[r2SCAN meta-GGA] Ta5Os (space group C2/m): mean energy of a set of vacancies = 2.84 eV